DFT results

PtIrSi in F-43m, no. 216; PET-OMat-S (machine-learned potential); Hill shear modulus: 84.30 GPa; VRH Young's modulus: 224.7 GPa; stiffness matrix element C11: 330.5 GPa; stiffness matrix element C12: 230.9 GPa; stiffness matrix element C13: 109.5 GPa; stiffness matrix element C33: 454.6 GPa
LiInSn2O6 in Pmm2, no. 25; MACE-MPA-0+D3(BJ) (machine-learned potential); Hill shear modulus: 24.76 GPa; VRH Young's modulus: 68.27 GPa